Computed values

r2SCAN predicts that the Lu-Bi compound LuBi (P63/mmc) has a volume of 30.5 Å3/atom.

r²SCAN+U+rVV10 gives AgBr2FeO (P21/c) a max. atomic moment of 3.68 Bohr magnetons, a μ_0M_s of 0.00 T and a min(E_non-FM) − E_FM of -176 meV per magnetic atom.

r²SCAN+rVV10 gives mercury manganese telluride (HgMn4Te4) (I4/mmm) a net magnetization of 0.00 μB/atom.

r2SCAN gives O-AlNbTi2 an enthalpy of formation of -0.30 eV/atom.

r2SCAN predicts that BaBr2O6 (Fdd2) has a calculated density of 4.00 g/cm^3, an energy relative to competing phases of 131 meV atom⁻¹ and an atomization energy per atom of 3.15 eV/atom.

PBE gives manganese oxide (MnO2) (R-3m) a net magnetization of 0.00 μB/atom.

r2SCAN predicts that Li15Gd2Cu3 (P4/mmm) has a calculated density of 2.51 g/cm^3, an energy relative to competing phases of 32 meV atom⁻¹, an atomization energy per atom of 2.18 eV/atom and a DOS at the Fermi level of 0.43 per eV per atom.

HSEsol predicts that CdMgS4Si (I-4) has a volume of 23.6 Å3/atom.

r²SCAN+rVV10 predicts that thallium gold iodide (TlAuI4) (P21/c) has an enthalpy of formation of -0.28 eV/atom.

r2SCAN predicts that C2KN3 (C2) has a net magnetization of 0.00 μB/atom.

r2SCAN predicts that Sc2FeB2 (P4/nmm) has a volume of 13.6 Å3/atom.

r²SCAN+rVV10 predicts that B2O6U (C2) has a modulus of rigidity (G) of 37.2 GPa and a modulus of elasticity in tension of 91.2 GPa.

r2SCAN gives V2C (Pnma) a modulus of rigidity (G) of 133 GPa and a modulus of elasticity in tension of 339 GPa.

Measurements on MgH2 (P42/mnm) find a density of 1.45 g/cm³. HSE06 gives magnesium hydride (MgH2) (Fd-3m) a calculated direct band gap of 5.86 eV, a calculated density of 1.14 g/cm^3 and an energy relative to competing phases of 62 meV atom⁻¹.

PBE gives the Hf-Zr-Ni compound HfZrNi (P4/mbm) a K_0 of 125 GPa.

r2SCAN gives the Ba-Cd-Tl compound BaCd2Tl2 (I4/mmm) a calculated energy band gap of 0.00 eV.